First-principles data

methyl-terminated amorphous SiO₂ with residual OH (2.8 Si-CH₃ and 1.4 OH per nm²), a model of SiOCH, GeCl4 adsorbed, 1.45 nm² cell, gas at 10 Pa by transition-state theory on r²SCAN+rVV10 (remark: not checked against measurements; one patch of a glass that a learned potential made; the slab may have a lower form) => log10 of the equilibrium fractional coverage of the molecular (non-dissociated) precursor state at 250 °C, ignoring its reactions -8.1
Ru(0001) (clean surface), (cyclopentadienyl)trimethoxohafnium adsorbed, 1.01 nm² cell, gas at 10 Pa by transition-state theory on optB88-vdW//r²SCAN+rVV10 (remark: not checked against measurements) => log10 of the equilibrium fractional coverage of the molecular (non-dissociated) precursor state at 250 °C, ignoring its reactions 0.0
bare W(110), 1,3-diisopropylimidazol-2-ylidene adsorbed, 1.13 nm² cell, gas at 10 Pa by transition-state theory on optB88-vdW//r²SCAN+rVV10 (remark: not checked against measurements) => log10 of the equilibrium fractional coverage of the molecular (non-dissociated) precursor state at 250 °C, ignoring its reactions 0.0
β-Si₃N₄(0001) surface terminated with 6.0 OH nm⁻² and 6.0 NH nm⁻², butanethiol adsorbed, 1.50 nm² cell, gas at 10 Pa by transition-state theory on HSE06-D3(BJ)//r²SCAN+rVV10 (remark: not checked against measurements; the slab has a lower form) => log10 of the equilibrium fractional coverage of the molecular (non-dissociated) precursor state at 250 °C, ignoring its reactions -7.6
amorphous HfO2 with 6.7 OH per nm², bis(ethylcyclopentadienyl)ruthenium adsorbed on a full inhibitor layer of aniline (bound by aniline + OH* → C6H6N* + H2O; 4.2 per nm²), less one molecule per cell,, 1.19 nm² cell, gas at 10 Pa by transition-state theory on optB88-vdW//r²SCAN+rVV10 (remark: not checked against measurements; one patch of a glass that a learned potential made; with estimated vibrations) => log10 of the equilibrium fractional coverage of the molecular (non-dissociated) precursor state at 250 °C, ignoring its reactions -5.6
amorphous Al₂O₃ with 7.2 OH per 100 Å² of surface, isopropoxodimethylaluminium adsorbed on a full inhibitor layer of acetylacetone (enol) (bound by Hacac + OH* → C5H7O2* + H2O; 3.6 per nm²), 1.11 nm² cell, gas at 10 Pa by transition-state theory on HSE06-D3(BJ)//r²SCAN+rVV10 (remark: not checked against measurements; one patch of a glass that a learned potential made; the slab has a lower form; with estimated vibrations) => log10 of the equilibrium fractional coverage of the molecular (non-dissociated) precursor state at 250 °C, ignoring its reactions -2.4
TiN (100), bare, tetrakis(dimethylamido)zirconium adsorbed on a full inhibitor layer of butanethiol (bound by BuSH → C4H9S* + ½ H2; 5.6 per nm²), less one molecule per cell,, 1.78 nm² cell, gas at 10 Pa by transition-state theory on r²SCAN+rVV10 (remark: not checked against measurements; its electronic state is in doubt; the reference layer relaxed to a lower form; with estimated vibrations) => log10 of the equilibrium fractional coverage of the molecular (non-dissociated) precursor state at 250 °C, ignoring its reactions -9.8